Formula & Symmetry & System & Theory & Remark & Result & expt. \\
\hline
K6CdTe4 & P63mc & - & DD-RSH-CAM with spin-orbit coupling & - & calculated DD-RSH-CAM Eg(min. direct) − Eg(fundamental) 0.00 eV & - \\
KNdPdO3 & #12 & (001) surface & r2SCAN & 4f levels left out & ionization potential (IP) 2.48 eV & - \\
Mg2CdZnS4 & #121 & - & HSE06 & - & E_f -1.22 eV per atom & - \\
zinc-blende gallium antimonide & - & - & G0W0 with spin-orbit coupling & - & calculated VBM–CBM gap 0.70 eV & band gap 0.67 eV (298 K) \\
Rb2C2O4 & Pbam & - & r2SCAN & - & r2SCAN-calculated ε_inf 2.42 & - \\
CrNiP & Pnma & - & r2SCAN & - & shear modulus μ 98 GPa; Young's modulus of elasticity 247 GPa & - \\
HgAu2SnTe2Se2 & C2 & - & HSE06+D3 & - & calculated VBM–CBM gap 1.54 eV & - \\
CdAl4P4Se & Cm & (010) surface & r2SCAN+rVV10 & - & ionization potential (IP) 5.88 eV & - \\
HfTi4N4 & #87 & (001) surface & the study of adsorption in HSE06+D4 (starting from r2SCAN's structures) & - & energy change on hydrogen adsorption using the HSE06 hybrid functional with Grimme's D4 dispersion -0.64 eV & - \\
alacranite (As8S9) & - & F at an interstitial site (F_{i}) & the study of a defect in DD-RSH-CAM (with r2SCAN+rVV10's lattice and size correction) & - & donor level below the CBM (DD-RSH-CAM) 1.88 eV; DD-RSH-CAM acceptor transition level of the defect relative to the valence band maximum 1.46 eV; DD-RSH-CAM depth of the defect's deepest level from the nearer band edge 1.46 eV & - \\
YGe2 & #65 & dilute In dopant & r2SCAN & - & solution energy of In relative to its pure element -0.01 eV; solution enthalpy ΔH_sol of In at the solid solubility limit -0.01 eV; relaxation volume of the In solute 3.0 Å3 & - \\
NASICON-type silver titanium phosphate & - & - & r2SCAN & - & net magnetic moment μ 0.00 μ_B/atom & - \\
NdTm3S6 & #11 & - & HSE06 & 4f levels left out & calculated VBM–CBM gap 1.39 eV & - \\
Zn7PdHf8F48 & #148 & - & PBE0 & - & mean atomic volume 16.3 Å³ per atom & - \\
FeNi12Sn3 & #123 & - & r2SCAN & - & E_f -0.12 eV per atom & - \\
Zr5ZnPb3 & #193 & - & r2SCAN & - & ρ 9.57 g cm⁻³; energy relative to competing phases -62 meV per atom; atomization energy per atom 4.70 eV per atom; N(EF) 0.62 per eV per atom & - \\